DFT results

PET-OMAD-S (machine-learned potential) run on La2CP3 in Imm2 finished: formation energy from the elements = -0.66 eV/atom